Calculated properties

the Zr-Ru-Rh compound Zr4RuRh3 (Amm2) was studied in DFT (LDA), where its near-Fermi-level density of states (DOS, window half-width ≈ 0.4 eV) equals 0.525 states/eV per atom.

Within WC, the Sc-Ni-Zn-Au compound Sc2Ni8ZnAu (P-4m2) (SL with (m, n) = (2, 2)) is found to have a near-Fermi-level density of states (DOS, window half-width ≈ 0.4 eV) of 0.944 states/eV per atom.